Computed values

## Ca4Bi2O9 in P21/c
HSE06 results
theoretical least direct gap: 2.52 eV
theoretical band gap with spin-orbit coupling: 2.51 eV
theoretical least direct gap with spin-orbit coupling: 2.55 eV

## Na2Pb3S4 in C2/m
r2SCAN+rVV10 results
formation energy: -0.8 eV per atom

## Zr9Mo4Rh in P63/mmc
r²SCAN results
plasma frequency: 2.13 eV
rms Fermi velocity: 2.02 ×10⁵ m/s
resistivity times mean free path: 24.1 ×10⁻¹⁶ Ω m²
lowest plasma frequency: 2.13 eV
highest plasma frequency: 2.14 eV
resistivity times mean free path along best axis: 23.3 ×10⁻¹⁶ Ω m²

## Rb2HgSnTe4 in I-42m
r2SCAN+rVV10 results
hole mass (in the ab plane): 0.91 m_e
hole mass (along c): 1.1 m_e